DFT results

compound & space group & case & functional & remark & ⁶⁹Ga isotropic hyperfine coupling [MHz] & dipolar hyperfine coupling T(⁶⁹Ga) (A∥ = A$_{iso}$ + 2T) [MHz] \\
\hline
wurtzite GaN & P63mc & Fe on Ga's site next to Sn on Ga's site, charge 0, spin 2, about Cs symmetry, nucleus: Ga with 4 N at 1.91 to 1.98 Å, 3.27 Å from the atom with the most spin, mean of 2 alike & r²SCAN on HSE06 geometries & the isotropic part lacks core polarization; in a test radical the isotropic part was over 25% off the all-electron value & 7.46 & 0.66 \\
monoclinic Ga$_{2}$O$_{3}$ & - & Ca-Si pair (CaGa–SiGa), charge +1, spin 1/2, on the Ga site with 4 O at a mean 1.84 Å and the Ga site with 6 O at a mean 2.00 Å, about C1 symmetry, nucleus: Ga with 4 O at 1.83 to 1.87 Å, 4.28 Å from the atom with the most spin & r²SCAN on HSE06 geometries & the isotropic part lacks core polarization; in a test radical the isotropic part was over 25% off the all-electron value & -11.2 & 1.43 \\